First-principles data

HSE06 on r²SCAN geometries gives a Ga atom (bonded to 4 O at 1.79 to 1.88 Å) in amorphous mixed oxide of indium, gallium and zinc in the atomic proportions 1:3:6 (quenched, defect-free, sample ID 2) (remark: such values missed their lab check; a learned potential made the glass; the sign means little, as η is near 1) a ⁷¹Ga quadrupole coupling constant (C_Q) of -14.0 MHz.
HSE06 on r²SCAN geometries gives a Ga atom (bonded to 4 O; 1.81 Å from the defect) at an O vacancy (charge 0; the missing O was bonded to 3 In and 1 Ga; nearest metals Ga at 1.8 Å, In at 1.8 Å, In at 2.2 Å, In at 2.5 Å and Ga at 3.3 Å) in a-In-Ga-O (cation ratio In:Ga = 1:1) (remark: such values missed their lab check; a learned potential made the glass) a ⁷¹Ga quadrupole coupling constant (C_Q) of -12.2 MHz.